First-principles data

According to rev-vdW-DF2, the band of the O-H stretch of weakly hydrogen-bonded OH bonded to Si (the lower in wavenumber of 2 such; one mode per cell) at the reacting site after the step O-H* + HfCp2Me2 → O-Hf(C5H5)2Me* + CH4 on α-cristobalite SiO2(101) with 4.9 single silanols per nm² (1.6 nm² cell) (remark: such values missed their lab check in r2SCAN+rVV10; the product may have lower forms) has a harm. freq. of 3509 cm-1.